Computed values

* Zr5Te3S (space group Cm): r2SCAN density 6.670 g/cm³, mean distance to the nearest neighbour 2.789 Å, lattice constant a 15.10 Å, lattice constant b 3.788 Å, lattice constant c 10.44 Å, β of the conventional cell 133.4 °
* ordered WS0.75Te1.25 (space group Cm): r2SCAN+rVV10 density 8.755 g/cm³, mean distance to the nearest neighbour 2.538 Å, lattice constant a 28.38 Å, lattice constant b 3.400 Å, lattice constant c 5.871 Å, β of the conventional cell 100.4 °
* MoW2Se3STe2 (space group Cm): HSE06+D3 density 8.548 g/cm³, mean distance to the nearest neighbour 2.514 Å, lattice constant a 17.24 Å, lattice constant b 3.320 Å, lattice constant c 6.991 Å, β of the conventional cell 106.4 °
* Al8As3PSb4 (space group C2): HSE06 density 3.896 g/cm³, mean distance to the nearest neighbour 2.493 Å, lattice constant a 8.343 Å, lattice constant b 11.74 Å, lattice constant c 8.344 Å, β of the conventional cell 90.00 °
* Nb2WVS8 (space group Pmm2): r2SCAN+D3(BJ) density 5.013 g/cm³, mean distance to the nearest neighbour 2.409 Å, lattice constant a 3.262 Å, lattice constant b 12.18 Å, lattice constant c 5.645 Å, mean distance from Nb to its 6 nearest neighbours 2.454 Å
* SbAs (space group Imm2): r2SCAN+D3(BJ) density 6.431 g/cm³, mean distance to the nearest neighbour 2.685 Å, mean distance from Sb to its 6 nearest neighbours 2.960 Å, mean distance from As to its 6 nearest neighbours 2.960 Å; vs observed: SbAs (hexagonal, R-3m): density 6 g/cm³ (298 K)
* Ga2Hg3CdCu2Se8 (space group C2): r2SCAN density 6.573 g/cm³, mean distance to the nearest neighbour 2.493 Å, lattice constant a 8.252 Å, lattice constant b 11.96 Å, lattice constant c 8.252 Å, β of the conventional cell 90.01 °
* WNb2Se4S2 (space group Cm): r2SCAN+D3(BJ) density 6.604 g/cm³, mean distance to the nearest neighbour 2.483 Å, lattice constant a 15.99 Å, lattice constant b 3.400 Å, lattice constant c 7.386 Å, β of the conventional cell 110.1 °